1. AuSbTe2 (space group R3m), Ni incorporated on the Au sublattice, substituted fraction x = 1/7: GGA-PBEsol lattice constant a 4.102 Å, cell length c 21.43 Å, mean dopant–neighbour distance over the 6 closest atoms 2.555 Å, atomic volume change ΔΩ/Ω_0 -1.628 %
2. WGe2 (space group I4/mmm), (001) slab, d_slab = 8.3 Å: GGA-PBE surface formation energy 1.44 J/m²
3. Ga2AlN2As (space group P3m1), Sn incorporated on the Al sublattice, substituted fraction x = 1/4: GGA-PBE (remark: doubtful: it includes the strain energy of another functional's geometry) energy of substitution 3.19 eV
4. ordered Cd0.5Hg0.5S0.5Te0.5 (space group R3m), As incorporated on the Te sublattice, substituted fraction x = 1/7: rev-vdW-DF2 (remark: doubtful: it includes the strain energy of another functional's geometry) energy of substitution 1.11 eV